{"compound": "chlorine-terminated Si(001)-2×1 surface with SB steps in the rebonded configuration", "system": "reaction H2(g) + Cl* → H* + HCl(g) (exchange with a surface group; the two bonds swap partners) at a surface Si atom that is rebonded to a step, cell cross-section 4.73 nm² parallel to the surface", "method": "HSE06-D3(BJ)//r²SCAN+rVV10", "remark": "not checked against measurements", "adsorption energy before reaction (negative if bound) [eV]": -0.11, "energy of reaction between isolated reactants and isolated products [eV]": 0.73, "ΔE_rxn from the separated reactants to the adsorbed products, prior to desorption [eV]": 0.77}
{"compound": "(101) surface of α-cristobalite SiO2 with 4.9 Q³ silanols per nm²", "system": "reaction O-SiHCl2* + H → O-SiHCl* + HCl (ligand's removal by a hydrogen atom; following O-H* + SiHCl3 → O-SiHCl2* + HCl; the grafted Si is bonded to one O of the surface), calculated in a cell of 1.63 square nanometers", "method": "RPBE//r²SCAN+rVV10", "remark": "not checked against measurements; no other adsorption site was searched", "reactant adsorption energy (negative if bound) [eV]": 0.08}